Simulation summary

HSEsol run on Ca5PdAu4, (110)-oriented film, thickness ~8 Å, Cu replacing the outermost Au atoms finished: density of states N(E) averaged over approximately EF ± 0.2 eV = 0.456 states/eV per atom
HSE12s run on CoAuSn4, (10-10)-oriented film, approx. thickness: 8 Å, orientation: {211} (parent cubic basis) finished: density of states N(E) averaged over approximately EF ± 0.2 eV = 0.459 states/eV per atom
DFT-HSE06 run on MgPd2Sb (Fm-3m), (1 1 0)-oriented surface, d_slab = 9.1 Å (remark: doubtful) finished: density of states N(E) averaged over approximately EF ± 0.2 eV = 0.256 states/eV per atom
HISS run on AuAg2Sn (I-4m2), (1 0 0)-oriented surface, d_slab = 8.6 Å finished: density of states N(E) averaged over approximately EF ± 0.2 eV = 0.307 states/eV per atom
DFT-r2SCAN run on TaWN2 (Cmc21), (110) surface, 4.1 Å film finished: density of states N(E) averaged over approximately EF ± 0.2 eV = 0.522 states/eV per atom
DFT-HSE06 run on TiSn2 (Fddd), (0 1 0)-oriented surface, d_slab = 4.8 Å finished: density of states N(E) averaged over approximately EF ± 0.2 eV = 0.330 states/eV per atom
SCAN+rVV10 run on W8Ru (I4/mmm), (1 1 0)-oriented surface, d_slab = 13.3 Å finished: density of states N(E) averaged over approximately EF ± 0.2 eV = 0.830 states/eV per atom
HSEsol run on SrCuGe (I41md) finished: density of states N(E) averaged over approximately EF ± 0.2 eV = 0.361 states/eV per atom
DFT-HSE06 run on RhAgTe4 (P2/m), (1 0 0)-oriented surface, d_slab = 15.4 Å finished: density of states N(E) averaged over approximately EF ± 0.2 eV = 0.247 states/eV per atom
rev-vdW-DF2 run on WReO6 (Amm2), isolated sheet, 2L finished: density of states N(E) averaged over approximately EF ± 0.2 eV = 0.344 states/eV per atom
PBEsol+SOC run on NbMnIrAl (F-43m) finished: density of states N(E) averaged over approximately EF ± 0.2 eV = 0.116 states/eV per atom
DFT-r2SCAN run on V5W4Cr (P4/mmm), (1 0 1)-oriented surface, d_slab = 11.8 Å finished: density of states N(E) averaged over approximately EF ± 0.2 eV = 0.854 states/eV per atom